DFT results

ZrCoGa2 [I4mm] by r²SCAN => d ln μ/d ln V of the magnetic moment μ 26.7, K 143 GPa
tantalum ditelluride (TaTe₂) [R3m] by r2SCAN+rVV10 => d ln μ/d ln V of the magnetic moment μ 1.51, K 29.5 GPa
V2Fe [P-3m1] by r²SCAN => d ln μ/d ln V of the magnetic moment μ 3.39, K 116 GPa
Ni₁₄GaSn [P4/mmm] by r²SCAN => d ln μ/d ln V of the magnetic moment μ 0.82, K 202 GPa
Sc3Co2ZnIn3 [P-6] by r²SCAN => d ln μ/d ln V of the magnetic moment μ 1.98, K 91.0 GPa
Mn₂MoAl [Fm-3m] by r²SCAN => d ln μ/d ln V of the magnetic moment μ 1.10, K 132 GPa
LaFe₉Si₄ [I4/mcm] by r²SCAN => d ln μ/d ln V of the magnetic moment μ 1.13, K 116 GPa
ZrAgAu [P2₁/m] by r²SCAN => d ln μ/d ln V of the magnetic moment μ 0.22, K 135 GPa
YScCr2Si2C [Cm] by r²SCAN => d ln μ/d ln V of the magnetic moment μ 2.60, K 107 GPa
Sc₃CuS [Cmcm] by r²SCAN => d ln μ/d ln V of the magnetic moment μ 1.35, K 86.1 GPa
NiCoAsO₆ [P-31c] by r2SCAN+U => d ln μ/d ln V of the magnetic moment μ 0.05, K 164 GPa
Ba3RuN3 [P63/m] by r²SCAN => d ln μ/d ln V of the magnetic moment μ 0.11, K 46.5 GPa
FeCoGe₄ [I4/mcm] by r²SCAN => d ln μ/d ln V of the magnetic moment μ 1.57, K 116 GPa
CrNi₆Pd [P4/mmm] by r²SCAN => d ln μ/d ln V of the magnetic moment μ 2.27, K 184 GPa
Hf₂V₃Cr [R-3m] by r²SCAN => d ln μ/d ln V of the magnetic moment μ 3.01, K 108 GPa
VNi₄Ge [C2/m] by r²SCAN => d ln μ/d ln V of the magnetic moment μ 5.08, K 218 GPa